Rb7DyFe6O2(PO4)8 [P-1]
functional: r2SCAN+U
remark: 4f levels left out
energy above hull: 0.0 meV/atom
density: 3.81 g/cm³
net moment without 4f moments: 10.00 μB per formula unit

sodium lanthanum plutonium oxide (Na2LaPuO6) [P2_1/c]
functional: r2SCAN+U
energy above hull: 54 meV/atom
density: 6.05 g/cm³